Computed values

Q: What does DD-PBE0 on HSE06 geometries give for a vacancy–arsenic defect pair (V_C–As_Si) in 4H-silicon carbide (4H polytype, charge +2, spin 1/2, on the hexagonal site of C and the hexagonal site of Si, about C3v symmetry, nucleus: C with 3 Si at 1.89 to 1.90 Å and 1 As at 1.95 Å, 1.95 Å from the atom with the most spin, mean of 3 alike)?
A: The isotropic ¹³C hyperfine coupling a is 14.1 MHz, the axial ¹³C hyperfine coupling b (A∥ = a + 2b) is 5.14 MHz and the net spin on the atom (in its Voronoi cell) is 0.048 electrons.